We ran PBE+U on Y₂NiTiO₆ (#14) and found that its formation energy is -3.3 eV per atom. When TaTiB₂ (#166) is calculated with vdW-DF-cx (remark: doubtful: it includes the strain energy of another functional's geometry), the formation energy is -0.6 eV per atom. We ran MACE-MPA-0 (machine-learned potential) on AuBi2Sb2 (Aea2) and found that its formation energy is 0.1 eV per atom. When ZrTi₂Zn₂Sn₂ (#69) is calculated with PET-MAD-S 1.6 (machine-learned potential), the formation energy is -0.4 eV per atom. We ran DFT-PBE on AgCu₇O₄ (#12) and found that its formation energy is -0.3 eV per atom. When a sheet of ZrSSe is calculated with DFT-PBEsol, the formation energy is -1.4 eV per atom. We ran DFT-PBEsol on NaLaZr2O6 (Fm-3m) (remark: doubtful: it includes the strain energy of another functional's geometry) and found that its formation energy is -3.2 eV per atom. We ran PET-MAD-S 1.6 (machine-learned potential) on ordered WS₁.₅Se₀.₅ (#164) (ordered, space group P3̄m1, 20% unlike pairs) (remark: doubtful: it includes the strain energy of another functional's geometry) and found that its formation energy is -0.8 eV per atom. When Au3In2Bi (C2/m) is calculated with WC, the formation energy is 0.0 eV per atom. We ran DFT-PBEsol on Rb₂PbSeSO₆ (#166) and found that its formation energy is -1.5 eV per atom. When Ga₂AlAs₃ (#8) is calculated with MS2 (remark: doubtful: it includes the strain energy of another functional's geometry), the formation energy is -0.4 eV per atom. When CsHgAs₃O₆ (#146) is calculated with MACE-MPA-0 (machine-learned potential), the formation energy is -1.3 eV per atom. When InS (#194) (initial structure: wurtzite) is calculated with PBE+D3(BJ), the formation energy is -0.4 eV per atom. In experiments on InS (Pnnm), the formation enthalpy is -33 kcal/mol (298 K). We ran DFT-PBE on ordered Ge₀.₅Si₀.₅O₂ (#187) (remark: doubtful: it includes the strain energy of another functional's geometry) and found that its formation energy is -2.1 eV per atom. We ran DFT (LDA) on Zr₂Si₃C₅ (#160) (remark: doubtful: it includes the strain energy of another functional's geometry) and found that its formation energy is 0.0 eV per atom. We ran r2SCAN+rVV10 on Cu2AlSb (Pmn21) (remark: doubtful: it includes the strain energy of another functional's geometry) and found that its formation energy is 0.0 eV per atom. When La₂Ag₄AlGa (#166) is calculated with PET-MAD-S 1.6 (machine-learned potential), the formation energy is -0.3 eV per atom. We ran DFT (r2SCAN) on ordered NiGe₀.₂₅Si₀.₇₅ (#4) and found that its formation energy is -0.3 eV per atom. When ZrPb₃S₄Se₄ (#156) is calculated with PBE+D3(BJ), the formation energy is -0.4 eV per atom. When Pt2GeSi (Pm) is calculated with LAK (remark: doubtful: it includes the strain energy of another functional's geometry), the formation energy is -0.5 eV per atom. We ran DFT-PBEsol on Sc2In2AlN5 (I4mm) (remark: doubtful: it includes the strain energy of another functional's geometry) and found that its formation energy is -0.9 eV per atom. When CoNiSi₂As₂ (#160) is calculated with DFT (LDA), the formation energy is -0.2 eV per atom. We ran DFT-PBE on BaSb₂ (#205) and found that its formation energy is -0.3 eV per atom. When ZrSnS₃Se (#156) is calculated with PET-MAD-S 1.6 (machine-learned potential) (remark: doubtful: it includes the strain energy of another functional's geometry), the formation energy is -1.1 eV per atom. We ran MACE-MPA-0 (machine-learned potential) on TiW₂NbC₄ (#25) and found that its formation energy is -0.2 eV per atom. We ran DFT-PBE on Ga2AlNSb2 (Imm2) and found that its formation energy is 0.0 eV per atom. When LuTiO₂S (#123) is calculated with LAK (remark: doubtful: it includes the strain energy of another functional's geometry), the formation energy is -2.5 eV per atom. When In₃Te₂S (#139) is calculated with DFT (r2SCAN), the formation energy is -0.4 eV per atom. When Zn₄TeO₇ (#216) is calculated with DFT-PBEsol, the formation energy is -1.3 eV per atom. When Rh2Au2CTe (P4mm) is calculated with rev-vdW-DF2, the formation energy is 0.6 eV per atom. When K₃AuH₄O₄ (#44) is calculated with SevenNet-l3i5 (machine-learned potential), the formation energy is -1.0 eV per atom. When HfNbCr₂Mo₄ (#123) is calculated with SevenNet-0 (machine-learned potential), the formation energy is 0.0 eV per atom.